formula	symmetry	theory	result
MoNbMgO6	P42nm	r2SCAN+U	formation energy relative to the convex hull 55 meV/atom; density ρ 5.08 g/cm^3
V3Cr2Fe	P4/mmm	r2SCAN	mean Bader atomic volume of vanadium 11.2 Å3; mean Bader atomic volume of chromium 13.8 Å3; mean Bader atomic volume of iron 14.8 Å3
Zn6YSr2	P6/mmm	r2SCAN	Drude plasma frequency 4.94 eV; rms electron group velocity at E_F 5.52 ×10⁵ m/s; bulk resistivity × electron mean free path 12.3 ×10⁻¹⁶ Ω m²; plasma frequency along the direction where it is lowest 4.67 eV; highest plasma frequency ω_p in any direction 5.44 eV; ρ × λ (best axis) 10.0 ×10⁻¹⁶ Ω m²
Ga2InIr2	P4/mbm	r2SCAN	Ir-5d N(E_F) per eV per Ir atom 0.30; In-5s N(E_F) per eV per In atom 0.086; In-5p N(E_F) per eV per In atom 0.21; Ga-4s N(E_F) per eV per Ga atom 0.026; Ga-4p N(E_F) per eV per Ga atom 0.098